Calculated properties

| Crystal | Space group | Method | Remark | Result |
|---|---|---|---|---|
| GaScCdSe2Te2 | No. 5 | OFR2 | - | energy of formation -0.77 eV per atom |
| ordered Cs0.5Rb0.5PbI3 | No. 31 | AM05 | doubtful: it includes the strain energy of another functional's geometry | energy of mixing from CsPbI3 and RbPbI3 in the Pnma structure -0.096 meV/atom |